| crystal | space group | system | theory | mean radial displacement of the defect's first coordination shell (positive outward) [Å] | largest displacement of a host atom [Å] |
|---|---|---|---|---|---|
| ordered PtS$_{0.25}$Se$_{1.75}$ | P3m1 | neutral Se monovacancy (V$_{Se}$) (site 4 of 7), simulation box of 36 atoms | r2SCAN+D3(BJ) | -0.004 | 0.118 |
| RuTa$_2$ | Cmcm | neutral Ta on the Ru site (Ta$_{Ru}$), simulation box of 36 atoms | DFT (r2SCAN) | 0.015 | 0.040 |
| Sn2GeSi3N8 | R3m | neutral Sn vacancy (4-fold site), 28-atom cell | DFT (r2SCAN) | 0.088 | 0.136 |
| Ni$_3$Mg$_2$Si Laves phase | - | neutral Si on the Ni site (Si$_{Ni}$), simulation box of 24 atoms | DFT (r2SCAN) | 0.011 | 0.131 |
| Nb8As3P5 | Cmm2 | neutral P vacancy (site 1 of 3), 32-atom cell | DFT (r2SCAN) | 0.032 | 0.070 |
| ordered Sr$_{0.25}$Ca$_{0.75}$Ag | Pmm2 | neutral Sr monovacancy (V$_{Sr}$), simulation box of 32 atoms | DFT (r2SCAN) | -0.034 | 0.097 |
| MoNbCN | P$\bar{6}$m2 | neutral C on the N site (C$_{N}$), simulation box of 32 atoms | DFT (r2SCAN) | -0.006 | 0.021 |
| GaTi$_5$Si$_2$ | I4/mcm | neutral Ti monovacancy (V$_{Ti}$) (11-fold site), simulation box of 32 atoms | DFT (r2SCAN) | -0.004 | 0.200 |
| YCu4Ga | Cmmm | neutral Ga-on-Cu antisite (8-fold site), 36-atom cell | DFT (r2SCAN) | 0.031 | 0.098 |
| Ir$_7$V | Fm$\bar{3}$m | neutral Ir monovacancy (v$_{Ir}$) (next to 12 Ir), simulation box of 32 atoms | DFT (r2SCAN) | -0.001 | 0.008 |
| Ni$_3$Fe$_5$Mn$_2$ | P2/m | neutral Ni monovacancy (V$_{Ni}$) (next to 8 Fe and 4 Ni), simulation box of 40 atoms | DFT (r2SCAN) | -0.012 | 0.154 |
| matlockite-type BiOBr | - | neutral O monovacancy (V$_{O}$), simulation box of 24 atoms | r2SCAN+D3(BJ) | -0.025 | 0.285 |
| Mg5Rh6Bi | C2/m | neutral Mg-on-Rh antisite (8-fold site), 36-atom cell | DFT (r2SCAN) | 0.130 | 0.167 |
| TaBa$_5$N$_4$F$_2$ | Amm2 | neutral Ba monovacancy (V$_{Ba}$) (4-fold site), simulation box of 36 atoms | DFT (r2SCAN) | 0.246 | 0.313 |
| ZnCu$_6$Pt | P4/mmm | neutral Cu monovacancy (V$_{Cu}$) (site 2 of 2), simulation box of 32 atoms | DFT (r2SCAN) | -0.026 | 0.049 |
| Zn$_4$HgS$_2$Te$_3$ | Cm | neutral Hg on the Zn site (Hg$_{Zn}$) (site 2 of 4), simulation box of 30 atoms | hybrid DFT (HSE06) | 0.152 | 0.160 |